LiHgAlCl4 (space group I-4) was studied in HSEsol, where its calculated direct band gap equals 5.05 eV, its ρ equals 2.73 g/cm³ and its formation energy with respect to competing phases equals 99 meV per atom. Within r²SCAN+D4, NSF (space group P1, No. 1) is found to have a calculated direct band gap of 2.82 eV. Li4CrH4O (space group I4/m, No. 87) was studied in r2SCAN, where its calculated direct band gap equals 1.13 eV. Within HSE06, Cr2V3Se6 (space group R3, No. 146) is found to have a calculated direct band gap of 1.44 eV. Ba2SrTeO6 (space group R-3, No. 148) was studied in HSE06, where its calculated direct band gap equals 5.41 eV. Within HSE06, K2GdCuMo2O10 (space group P-1) is found to have a calculated direct band gap of 3.36 eV and a ρ of 4.33 g/cm³. MgGaAlS4 (space group P4122, No. 91) was studied in HSEsol, where its calculated direct band gap equals 2.21 eV, its ρ equals 3.23 g/cm³ and its formation energy with respect to competing phases equals 18 meV per atom. Within HSE06, 2H-YCuO2 (space group P63/mmc) is found to have a calculated direct band gap of 4.06 eV. NaCaF3 (space group P63/mmc, No. 194) was studied in HSE06, where its calculated direct band gap equals 7.06 eV, its ρ equals 2.40 g/cm³ and its formation energy with respect to competing phases equals 189 meV per atom. FeRuO4 (space group P21/c, No. 14) was studied in HSE06, where its calculated direct band gap equals 1.78 eV and its ρ equals 5.86 g/cm³. Within HSE06, TlCaBr3 (space group Cmcm) is found to have a calculated direct band gap of 4.69 eV. Within r²SCAN+rVV10, K4V5O14 (space group C2, No. 5) is found to have a calculated direct band gap of 1.18 eV.